Calculated properties

Q: What does LAK on r²SCAN geometries give for an O atom (bonded to 1 Ga and 2 Zn; 2.79 Å from the defect) at an O vacancy (charge 0; the missing O was bonded to 2 Ga and 1 Zn; nearest metals Ga at 1.6 Å, Ga at 1.8 Å, Zn at 2.5 Å, Zn at 3.0 Å and Zn at 3.4 Å) in amorphous gallium zinc oxide with an atomic Ga:Zn ratio of 1:5 (remark: such values missed their lab check; a learned potential made the glass)?
A: The oxygen-17 quadrupolar coupling C_Q is 4.53 MHz.

Q: What does RPBE at r²SCAN's lattice give for a defect pair of a fluorine interstitial defect and boron incorporated on the carbon sublattice in 4H-SiC (4H polytype, charge state +1, point group Cs)?
A: The boron–fluorine bond distance in the defect center is 1.448 Å.

Q: What does optB86b-vdW on r²SCAN geometries give for vacancy-assisted tin migration in hexagonal ZrB2 (space group P6/mmm) (Zr-site substitutional–vacancy pair, vacancy also on the Zr site) (remark: the same calculation in r2SCAN missed its lab check; may not be converged with the cell's size)?
A: The diffusion activation energy at constant vacancy concentration is 4.58 eV.

Q: What does r²SCAN give for an O atom (bonded to 3 In; 3.14 Å from the defect) at an O vacancy with one H 3.4 Å away (charge -1; as H on metal; the missing O was bonded to 3 In and 1 Zn; the metals nearest to the vacant site are Ga at 1.6 Å, In at 1.7 Å, In at 2.4 Å, Zn at 3.0 Å and In at 3.6 Å) in amorphous oxide with a metal composition of In:Ga:Zn = 2:1:1 (remark: such values missed their lab check; a learned potential made the glass; metals trap two of the electrons, and in HSE06 such forms are almost never as stable as charge +1)?
A: The oxygen-17 quadrupolar coupling C_Q is 3.99 MHz and the quadrupolar asymmetry is 0.53.

Q: What does CCSD(T)//ωB97X-D3(BJ) give for the gas-phase dissociation GaF3(NHMe2) → GaF2(NHMe2) + F (remark: not checked against measurements)?
A: The bond dissociation energy at 0 K is 5.82 eV.

Q: What does r²SCAN give for H interstitial in amorphous In-Si-O (In:Si = 5:1) (charge state -1, H forms a hydroxyl on an O with two In neighbours (2.15, 2.19 Å), nearest other O 1.71 Å from H) (remark: a learned potential made the glass; this method's wavenumbers just missed their lab check)?
A: The harmonic vibrational frequency of the O-H stretch is 3472 1/cm, the O–H bond distance is 0.977 Å and the q_Bader(H) is 0.59 e.

Task: estimate the optB88-vdW//rev-vdW-DF2 result for the surface reaction MoCl4_ad → MoCl3_ad + Cl_ad on Si-terminated Mo3Si(110) in the presence of 14.8 coadsorbed H per nm² (in-plane cell area 1.35 nm²) (remark: the same calculation in rev-vdW-DF2 missed its lab check on clean surfaces' barriers; an adsorbed state may be short-lived; the saddle has no imaginary mode on a rigid slab; the layer rearranges into a higher form than its reference, and a lower one may exist).
Answer: E_a from the adsorbed reactant 0.58 eV

Q: What does PBEsol give for Pd diffusion along the Σ5 (210)[001] symmetric tilt grain boundary in fcc Ir (remark: the same calculation in r2SCAN missed its lab check)?
A: The energy of substitutional Pd relative to the lowest-energy Pd configuration there is 0.00 eV, the E(Pd_Ir + V_Ir pair) − E(most stable Pd state there) is 1.53 eV and the relative stability of the Pd interstitial/interstitialcy (energy above the lowest-energy Pd state there) is 1.86 eV.

Task: estimate the HSE06 result for a defect pair of a copper interstitial defect and gallium incorporated on the silicon sublattice in alpha-quartz SiO2 (space group P3221) (charge -1, spin 1/2, about C1 symmetry, nucleus: Cu with 2 O at 1.96 to 2.29 Å and 1 Si at 2.34 Å, part of the defect and with the most spin) (remark: transition-metal guests' couplings missed their lab check; this charge is never the stable one).
Answer: copper-63 isotropic hyperfine parameter 3138 MHz and anisotropic part (A∥ − A_iso)/2 of the ⁶³Cu hyperfine interaction 42.0 MHz

Task: estimate the r²SCAN with a full core hole result for an O atom (neighbours Ga at 1.83 Å (which has 4 O), Zn at 1.97 Å (5 O), In at 2.15 Å (5 O)) in amorphous InGaZnO4 cooled from the melt at 3 K/ps (pristine, quenched model 6, 1 eV broadening, energies calibrated against the measured ZnO peak) (remark: not checked against measurements; a learned potential made the glass).
Answer: O K-edge absorption cross section at the 1st of 2 peaks 1.13 Mb and O K-edge XAS intensity at the top of peak 2 of 2 (as a cross section) 0.40 Mb

Task: estimate the r²SCAN result for an O atom (bonded to 1 In and 3 Zn; 3.60 Å from the defect) at an O vacancy with one H 2.6 Å away (charge -1; as H on metal; the missing O was bonded to 2 In and 1 Zn; the metals nearest to the vacant site are Zn at 1.7 Å, In at 1.7 Å, In at 1.9 Å, In at 3.2 Å and Zn at 3.7 Å) in amorphous indium zinc oxide with an atomic In:Zn ratio of 1:2 (remark: such values missed their lab check; a learned potential made the glass; metals trap two of the electrons, and in HSE06 such forms are almost never as stable as charge +1).
Answer: oxygen-17 quadrupolar coupling C_Q 2.33 MHz and quadrupolar asymmetry 0.38

Task: estimate the G0W0@ωB97X-D3(BJ)//ωB97X-D3(BJ) result for gaseous IrCl2(NH2) (name: amidodichloroiridium) (remark: not checked against measurements).
Answer: IE of occupied level 13, numbered from the top with degenerate levels merged 28.1 eV

Q: What does harmonic transition-state theory on r²SCAN+rVV10//rev-vdW-DF2 give for cleavage of hydrogen from surface-bound C2H4, with CH2CH and H both staying adsorbed, on NiAl(100) terminated by aluminum (remark: the same calculation in rev-vdW-DF2 missed its lab check on barriers)?
A: The log10 k_fwd (s⁻¹) at 200 °C is 0.2, the log10 k_fwd (s⁻¹) at 300 °C is 2.4, the log10 k_fwd (s⁻¹) at 400 °C is 4.0, the 300 °C reverse rate constant per site at unit coverages, log10(k/s⁻¹) is 1.8 and the log10 of the reactive uptake coefficient per gas-surface collision at T = 300 °C is 0.0.

Q: What does r²SCAN on r²SCAN+rVV10 geometries give for Ti-substituted 2H-MoSe2 (P63/mmc, 4.17% of Mo replaced, N_Ti = 6.7×10²⁰ cm⁻³) (ordered uncharged dopants in a bulk layered crystal, r2SCAN+rVV10-optimized lattice of the undoped material, spin-orbit effects ignored) (remark: not checked against measurements)?
A: The energy shift on doping of the lowest component of the split conduction band minimum is 0.008 eV, the lowest-sublevel spectral weight of the split conduction band minimum (CBM) is 46 %, the energy of the second-lowest split conduction-band-edge level in the doped crystal relative to the undoped edge is 0.081 eV and the spectral weight carried by the second-lowest level arising from the conduction-band-edge splitting is 46 %.

Task: estimate the binary-encounter-Bethe (BEB) theory on G0W0 levels//ωB97X-D3(BJ) result for gaseous BH2(AsH3) (name: (arsine)dihydridoboron) (remark: not checked against measurements).
Answer: total electron-impact ionization cross section Q_ion(50 eV) 8.76 Å², total electron-impact ionization cross section Q_ion(70 eV) 8.71 Å², total electron-impact ionization cross section Q_ion(100 eV) 8.03 Å², total electron-impact ionization cross section Q_ion(200 eV) 5.88 Å², total electron-impact ionization cross section Q_ion(500 eV) 3.25 Å² and total electron-impact ionization cross section Q_ion(1000 eV) 1.92 Å²

Task: estimate the HISS result for a normal Si–O bond close to the interface of HfO2/SiO2 on Si(110) (1.0 Å into the amorphous SiO2 from interface 1, the upper (110) face of Si against SiO2, total charge 0, reaction: among the atoms of Si-O + HF, a step that breaks O-H and F-H and forms O-H, Si-F, O-Hf and Si-F) (remark: one path at one site in one model; a more direct path may be much lower; an end point may not be fully relaxed; not checked against measurements).
Answer: forward reaction barrier 0.98 eV and E_a,rev 0.45 eV